Simulation summary

Crystal, Theory, Shortest C–Ir bond length between adsorbate and surface [Å], Longest C–C bond in the adsorbed species [Å]
MeCp adsorbed on Ir(211), rev-vdW-DF2, 2.15, 1.50